{"compound": "F-terminated Si(100)-(2×1) (one F per dimer atom)", "system": "etch step (*Si)2(*SiF)SnF + HF(g) → (*Si)2SnF2 + *SiHF (HF breaking the Sn-Si dimer bond; Sn in place of the reacting Si atom), computational cell spanning 1.18 nm² in the surface plane", "method": "RPBE//r²SCAN+rVV10", "remark": "r2SCAN+rVV10 missed its lab check on barriers", "E_act (adsorbed reactants → TS) [eV]": 1.16, "ΔETS vs. isolated reactants [eV]": 1.18, "backward barrier [eV]": 1.18}
{"compound": "SiO₂(101) (α-cristobalite) with a surface hydroxyl density of 4.9 nm⁻² in the form of single silanols", "system": "etch step (*O)2(*S)SiF + HF(g) + H2O(g) → (*O)(*S)SiF2 + *OH + H2O(g) (HF breaking the Si-O back bond, with H2O as the proton's relay; S in place of one of the site's O neighbours), simulation cell with a 1.63 nm² cross-section parallel to the surface", "method": "rev-vdW-DF2//r²SCAN+rVV10", "remark": "r2SCAN+rVV10 missed its lab check on barriers", "E(TS) − E(adsorbed state) [eV]": 1.20, "ΔETS (relative to the separated reactants) [eV]": 0.00, "energy barrier of the back reaction from the adsorbed products [eV]": 0.22}
{"compound": "H-terminated Si(001)-(2×1)", "system": "reaction SiHCl(g) + H* → SiH2Cl* (insertion in a surface bond) at a surface Ge atom next to Si, cell cross-section 2.36 nm² parallel to the surface", "method": "ωB97M-V//r²SCAN+rVV10 with a CCSD(T) cluster correction", "remark": "not checked against measurements; a lower path may exist", "barrier height referenced to the adsorbed state [eV]": 0.40, "energy of the transition state above the separated reactants [eV]": -0.35, "reverse activation barrier Ea(rev) [eV]": 2.17}
{"compound": "β-Si₃N₄(0001) surface with OH and NH densities of 6.0 and 6.0 nm⁻², respectively", "system": "reaction O-H* + Ru(dmbd)(CO)3 → O-Ru(CO)3(dmbd·H)* (Ru(dmbd)(CO)3 = tricarbonyl(2,3-dimethylbutadiene)ruthenium), cell footprint 1.50 nm²", "method": "HSE06-D3(BJ)//r²SCAN+rVV10", "remark": "r2SCAN+rVV10 missed its lab check on barriers; the saddle may be that of another motion; the slab has a lower form", "surface reaction barrier starting from the adsorbed state [eV]": 1.26, "saddle-point energy relative to the isolated reactants [eV]": 0.58}